At the hybrid DFT (HSE06) level, Ni substituting for Ag in CsAgF3 (space group C2/m) (1 in 6) (remark: doubtful: the cells may be in different spin or electronic states, so their differences needn't come from the stated change) shows an average DOS within approximately ±0.4 eV of the Fermi level of 0.159 states/eV per atom. According to HSE12s, a (101) slab of Zr5Ga3 (~7 Å thick, outermost Ga replaced by Al) has a calculated energy gap of 0.00 eV. According to vdW-DF-cx, neutral v_{Au} in PtPd6Au2 (space group #12) (36-atom host supercell) has an average DOS within approximately ±0.4 eV of the Fermi level of 1.514 states/eV per atom. At the hybrid DFT (HSE06) level, a neutral Mg vacancy (site 3 of 3) in Mg5VO6 (space group C2/m) (36-atom cell) shows a calculated E_LUMO − E_HOMO of 0.310 eV, a cell spin magnetic moment of 7 Bohr magnetons and a highest spin moment of any atom of 2.292 Bohr magnetons. At the hybrid DFT (HSE06) level, the (100) surface of RuCo2Cu (space group I-4m2) (3.5 Å film) (remark: doubtful: it includes the strain energy of another functional's geometry) shows a surface energy γ of 2.06 J m⁻². According to DFT (PBEsol), neutral v_{O} (site 1 of 5) in CoBiAsO5 (space group #2) (32-atom host supercell) (remark: doubtful: the cell isn't fully relaxed) has a cell spin magnetic moment of 12 Bohr magnetons and a highest spin moment of any atom of 2.530 Bohr magnetons. At the rev-vdW-DF2 level, a sheet of Sn2PtS6 (space group R-3) (2 layers) shows a calculated energy gap of 1.71 eV. At the r²SCAN+D3(BJ) level, La_{W} in tungstenite (tungsten disulphide) (space group #194) (1 of 8 replaced) shows a substitution energy of 2.88 eV. At the WC level, Pd substituting for Co in TaCoAl5 (space group P4/mmm) (1 in 4) shows an average DOS within approximately ±0.4 eV of the Fermi level of 0.492 states/eV per atom. At the hybrid DFT (HSE06) level, V3C2 (space group #167) shows a calculated energy gap of 0.00 eV. According to hybrid DFT (HSE06), Na2Tl3Br5 (space group C2/m) has an E_f of -1.27 eV atom⁻¹. At the DFT (PBEsol) level, neutral v_{In} (next to 2 In, 6 Ni and 1 Sn) in Ni2InSn (space group #25) (24-atom cell, chemical potentials of the pure elements) shows a formation enthalpy of 1.85 eV. According to SCAN+rVV10, KNbO3 (space group Pm-3m) has a calculated energy gap of 1.93 eV. At the DFT (r2SCAN) level, LaCuZnGa2 (space group #119) shows an a of 4.296 Å and a lattice constant c of 10.26 Å. According to MACE-MPA-0 (machine-learned potential), Te substituting for Bi (site 1 of 2) in KNaMg2Bi2 (space group P4mm) (1 in 8) has a substitution energy of -1.07 eV. According to DFT (r2SCAN), neutral Ar_{i} in BaNb5O8 (space group #83) (28-atom host supercell) has an average DOS within approximately ±0.4 eV of the Fermi level of 0.168 states/eV per atom. According to PBEsol+D3(BJ), neutral O_{i} in InSbCl6 (space group #149) (24-atom host supercell) has a calculated width of the largest electronic gap close to EF of 2.446 eV and a calculated E_LUMO − E_HOMO of 2.446 eV. At the DFT (r2SCAN) level, Mn3Co (space group Fm-3m) shows an a of 5.985 Å, a density ρ of 6.932 g/cc, an average nearest-neighbour interatomic distance of 2.592 Å and a minimum nearest-neighbour distance of 2.592 Å. According to rev-vdW-DF2, a Nb2Pt3(001) slab (space group #71) (14.2 Å thick film) has an average DOS within approximately ±0.2 eV of the Fermi level of 1.109 states/eV per atom. At the DFT-LDA level, Ag_{Zn} (site 3 of 4) in BeZn4S3Te2 (space group #160) (with 6.25% silver) (remark: doubtful: the moment doesn't fit the electron count, so bands are partly filled on this k-mesh) shows a cell spin magnetic moment of 0.559 Bohr magnetons and a highest spin moment of any atom of 0.076 Bohr magnetons. According to DFT (PBEsol), neutral Ni_{Ga} (site 2 of 2) in Ir4NiCuGa2 (space group #123) (32-atom cell, chemical potentials of the pure elements) has a formation enthalpy of 1.52 eV. At the DFT (r2SCAN) level, P_{Te} in CuInSTe (space group #9) (1 of 8 replaced) shows a substitution energy of 0.70 eV. At the DFT (r2SCAN) level, S substituting for P in PdP3 (space group Im-3) (1 in 24) shows an average DOS within approximately ±0.4 eV of the Fermi level of 0.361 states/eV per atom. At the DFT (r2SCAN) level, F_{O} in Ca4OCl6 (space group #186) (1 of 4 replaced) shows a cell spin magnetic moment of 0.902 Bohr magnetons and a highest spin moment of any atom of 0.087 Bohr magnetons.